Compound; Symmetry; Theory; Result
CuInSn; F-43m; r2SCAN; "Cu 3d electron count per atom (filled states) 9.7; normalized first moment of the occupied Cu 3d projected density of states about E_F -3.67 eV; In 5s electron count per atom (filled states) 1.3; normalized first moment of the occupied In 5s projected density of states about E_F -5.60 eV; In 5p electron count per atom (filled states) 2.0; normalized first moment of the occupied In 5p projected density of states about E_F -3.97 eV"
Cs2CoNpO6; I4/mmm; r2SCAN+U; net magnetic moment μ 0.00 μB per atom